DFT results

formula, symmetry, system, theory, remark, result
ruthenium monoaluminide, "Pm-3m, cubic", "in tension along [110], other stresses relaxed", RPBE, not checked against measurements; in r2SCAN an instability sets in before the peak, engineering tensile strain at the peak stress 25 %
amorphous InGaZnO4 with 6.9 OH groups/nm², -, "Ti atom (in Cl3Ti; bonded to 3 Cl, and to 2 O of the surface) of the adsorbed product of the step O-H* + TiCl4 → O-TiCl3* + HCl, coverage 0.86 per nm²", r2SCAN+rVV10, "one small patch, and a learned potential made the glass; the surface is metastable, as it has a lower form; the product may have lower forms", shortest bond length Ti-Cl 2.23 Å; longest bond length Ti-Cl 2.42 Å; shortest bond length Ti-O (to the surface) 1.72 Å; longest bond length Ti-O (to the surface) 2.03 Å; height above the adsorbate-free surface's top heavy atom 0.4 Å
second intermediate in the aqueous cleavage of the Si-N bond of SiF3-N(SiH3)2 (a cluster model of silicon nitride) by HF with H3O⁺, -, "3 further explicit waters, etchant at 1 mol/L, its parts already together, associative path; at this point: adduct", B3LYP-D4/C-PCM, -, Si-N distance (bond to the leaving group) 1.948 Å
ordered Sc0.125Al0.875N, "Cm, monoclinic", "Zn interstitial (Zn(i)), an ordered alloy, with the pure elements as reservoirs", HSE06, a lower state may be missing; not checked against measurements, formation energy with Fermi level in mid gap 4.39 eV; most stable charge with Fermi level in mid gap 2 e; formation energy with Fermi level at valence band top (charge +2) -0.98 eV; formation energy with Fermi level at valence band top (charge 0) 6.58 eV
a-HfO2 on a-InGaZnO4, -, Hf atom (bonded to 7 O at 2.00 to 2.61 Å; 5.4 Å into the amorphous HfO2 from the interface) in a stack, HSE06 ΔSCF, atoms' shifts narrowly missed their lab check; one small model of the interface; the frozen core made Hf's shifts 21% too large in test molecules, core-level Hf 4f binding-energy shift (relative to the mean line inside the amorphous HfO2) -0.02 eV
gas-phase dissociative ionization e⁻ + Hf(NMe2) → Hf⁺ + NMe2 + 2 e⁻, -, -, CCSD(T)//ωB97X-D3(BJ), not checked against measurements; an atom's spin-orbit lowering may be too small, thermochemical threshold energy at 0 K 10.45 eV
non-polar orthorhombic (Pbcn) HfO2, -, "clamped to the polar phase's (101) plane at +1% biaxial strain, in its own lowest orientation", r2SCAN+rVV10, -, effective coordination number of Hf 5.8; mean bond length of Hf 2.091 Å; effective coordination number of O 2.9; mean bond length of O 2.092 Å
(11-22)[1-100] symmetric tilt grain boundary of hcp Re, -, -, r²SCAN, -, shortest Re-Re distance 2.57 Å
a bilayer of MoSSe (Se-Mo-S from the bottom) on MoSSe (S-Mo-Se from the bottom) in AbA CbC stacking, -, "sites lettered from the bottom, anions in capitals", LDA, not checked against measurements, energy relative to AbA BaB stacking 40.45 meV per unit cell; interlayer spacing between the facing atomic planes 3.293 Å; interlayer shear mode of rigid layers 10.0 cm-1; interlayer breathing mode of rigid layers 26.7 cm-1
Y-doped polar orthorhombic Hf0.5Zr0.5O2 (Pca2₁) with Y on 6.25% of cation sites and charge-compensating vacancies on 1.56% of O sites, -, "(111) film at +1% biaxial strain, one quasi-random Hf15Zr15Y2O63 cell, uniform polarization reversal through the tetragonal structure", PBEsol, not checked against measurements, "switching barrier 41.6 meV per formula unit; energy of the reversed state relative to the start, with the dopants left in place 12.6 meV per formula unit; spontaneous polarization (half the charge switched along c) 47.2 μC/cm²"
C2H2* + O* → CHC* + OH* step on the (111) surface of Pt, -, -, r2SCAN+rVV10//rev-vdW-DF2, the same calculation in rev-vdW-DF2 missed its lab check, activation barrier from the separately adsorbed reactants 1.57 eV
one Fe atom on free-standing monolayer h-BN with a six-atom hole (one ring), -, "where it lands, in a periodic sheet of 66 atoms", HSE06+rVV10 on r2SCAN+rVV10 geometries, -, highest filled level relative to the vacuum (on the atom's side) -5.72 eV; lowest empty level relative to the vacuum (on the atom's side) -3.49 eV